First-principles data

Ba₂AuCu (0 1 0) surface in Amm2, no. 38, slab thickness = 9.1 Å | HSE06 | calculated band gap 0.0 eV
BaPt2GeBi in P21/m, (100) surface, 9.5 Å film | HSE06 | calculated band gap 0.0 eV
Al₅P₂AsSb₂ in R3m, no. 160 | LDA | calculated band gap 0.4 eV
Ba2PdGa2 in C2/m | HSE06 | calculated band gap 0.0 eV
Fe3Si in P63/mmc, (0001) surface, 4.1 Å film | v2-sregTM | calculated band gap 0.0 eV; vs expt.: bulk Fe3Si (Fm-3m): band gap 0 eV (metallic, no gap)
Mg2Al2S2Se3 in P-3m1 | LDA (VWN) | calculated band gap 1.4 eV
BeCd3SeTe3 in Cm | r2SCAN | calculated band gap 1.3 eV
BaGeAs₂ (1 1 0) surface in I4̄2d, no. 122, slab thickness = 7.9 Å | HSE06 | calculated band gap 1.6 eV
Ca2RuH6 in Fm-3m, (111) surface, 8.2 Å film | HSE12s | calculated band gap 4.0 eV
Ti₂NbGe₆ (0 0 1) surface in C222, no. 21, slab thickness = 20.2 Å | HSEsol | calculated band gap 0.0 eV
γ-LiFeO2 in I41/amd, (001) surface, 6.1 Å film | r²SCAN+rVV10 | calculated band gap 0.0 eV
Zr2Sn in P63/mmc, (11-20) surface, 10.0 Å film | MS-B86bl | calculated band gap 0.0 eV